DFT results

α-cristobalite SiO₂(101) with a single-silanol density of 4.9 nm⁻², band of the bend of CH bonded to two C and Hf (mixed with the Si-O stretch of OH bonded to Si; the 5th highest in wavenumber of 6 such; 5 modes per cell) at the reacting site after the step O-H* + HfCp2Cl2 → O-Hf(C5H5)2Cl* + HCl, 1.6 nm² cell
functional: r2SCAN+rVV10
remark: not checked against measurements; the product may have lower forms
infrared intensity (per cell, field normal to the surface): 89 km/mol